Calculated properties

[PBEsol+D3(BJ)] In5AlAs6 (space group P3m1): formation enthalpy = -0.17 eV atom⁻¹